Calculated properties

According to HSE06 hybrid DFT, HfTaNbWC$_4$ (Cm) has a density of states within about 0.4 eV of the Fermi energy of 0.252 states/eV per atom and a ΔH$_{mix}$ relative to HfNb$_2$WC$_4$ (Cm) and HfTa$_2$WC$_4$ (Cm) of -1.571 meV per atom.

According to DFT (PBEsol), substitutional iridium on the cobalt site in L21 TiCo$_2$Al (substitution level 1/16) has a lattice constant a of 5.788 Å, an avg. dopant–NN distance (8 neighbors) of 2.555 Å and a ΔV/V (per-atom volumes) of 1.353 %.

At the r2SCAN+D3(BJ) level, SnAu$_2$F$_8$ (P$\bar{1}$) (remark: doubtful) shows a harmonic mean of the directional hole effective masses of 5.775 m_e.

According to r2SCAN+rVV10, Si$_7$C (I$\bar{4}$2m) has a computed smallest valence-to-conduction band gap at the same k-point of 0.542 eV.

According to HSE06 hybrid DFT, the (1 0 0) YbNi$_2$P$_2$ surface (I4/mmm) (slab thickness = 7.7 Å) has a density of states within about 0.2 eV of the Fermi energy of 0.365 states/eV per atom.

At the r2SCAN+SOC level, substitutional lanthanum on the yttrium site in Y$_3$Sc$_2$Sb$_3$ (P6$_3$/mcm) (5.56% La-doped) shows a density of states within about 0.4 eV of the Fermi energy of 0.772 states/eV per atom.

According to DFT (PBEsol), Zn$_3$HgSSeTe$_2$ (Fmm2) has an electron band mass of 0.05 m_e.

At the HSE06 hybrid DFT level, substitutional lanthanum on the barium site in ordered Ba$_{0.5}$Sr$_{0.5}$Ge (Pmc2$_1$) (substitution level 1/8) shows a substitution energy E$_{sub}$ of -0.32 eV.

According to optPBE-vdW, the (0 1 0) NbCuSn surface (Pnma) (slab thickness = 7.8 Å) (remark: doubtful: it includes the strain energy of another functional's geometry) has a surface energy σ of 1.61 J m⁻².

According to r2SCAN+D3(BJ), MoReS$_4$ (Cm) has a computed smallest valence-to-conduction band gap at the same k-point of 0.585 eV.

According to r2SCAN meta-GGA, Nb$_3$B$_2$ (P4/mbm) has an enthalpy of formation of -0.72 eV atom⁻¹.

According to r2SCAN meta-GGA, the (11-20) surface of Nb2WCN2 (P-6m2, hexagonal) (d_slab = 5.9 Å) has an average nearest-neighbor distance ⟨d$_{NN}$⟩ of 2.094 Å, a geometric slab thickness excluding atomic radii of 4.321 Å and a shortest interatomic distance d$_{min}$ of 1.989 Å.